Simulation summary

gas-phase dissociation GeMe2Br2⁺ → GeMeBr2 + CH3⁺ by ωB97M-V//ωB97X-D3(BJ) (remark: not checked against measurements) -> D(0 K) 3.51 eV
the gas-phase dissociation InCl2(OPh)⁻ → InCl(OPh)⁻ + Cl by ωB97M-V//ωB97X-D3(BJ) (remark: not checked against measurements) -> D(0 K) 2.78 eV
gas-phase dissociation ZrCl3(StBu)⁻ → ZrCl3 + StBu⁻ by ωB97M-V//ωB97X-D3(BJ) (remark: not checked against measurements) -> D(0 K) 3.20 eV
gas-phase dissociation TaF5(C2H4)⁺ (in loosely held pieces) → TaF4(C2H4) + F⁺ by ωB97M-V//ωB97X-D3(BJ) (remark: not checked against measurements; DFT may falsely share the charge between the ion's pieces) -> D(0 K) 12.98 eV
dissociation of Cu(OAc)⁺ into Cu⁺ and OAc in the gas phase by ωB97M-V//ωB97X-D3(BJ) (remark: not checked against measurements; the double hybrid and the other functionals disagree) -> D(0 K) 2.76 eV
NH$_{2}$⁻ + InCl(NH$_{2}$) fragmentation channel of gas-phase InCl(NH$_{2}$)$_{2}$⁻ by ωB97M-V//ωB97X-D3(BJ) (remark: not checked against measurements) -> D(0 K) 3.44 eV
fragmentation pathway [TaI$_{3}$]⁺ → TaI$_{2}$ + [I]⁺ (gas phase) by ωB97M-V//ωB97X-D3(BJ) (remark: not checked against measurements; includes a large, rough spin-orbit shift; a ground state's spin is unsure) -> D(0 K) 6.47 eV
gas-phase dissociation SiBr(OMe)3⁺ → Si(OMe)3 + Br⁺ by ωB97M-V//ωB97X-D3(BJ) (remark: not checked against measurements) -> D(0 K) 6.33 eV